Simulation summary

formula & case & method & remark & E_removal (easiest site found, any ligands from the surface) [eV] \\
\hline
initially bare ZrN(100) after substitution of 1.2 N per nm², each by 2 O & removal of one surface atom as ZrO2(g), in-plane supercell area: 0.84 nm2 & r2SCAN+rVV10 & not checked against measurements; an upper bound & 9.18 \\
tetragonal SrTiO₃(001) surface with SrO termination, bare to begin with, plus 5.0 adsorbed HF per nm² & removal of one surface atom as H2O(g), in-plane supercell area: 1.21 nm2 & HSE06//r2SCAN+rVV10 & not checked against measurements; a rebuilt layer, which a real surface needn't reach; an upper bound & 1.19 \\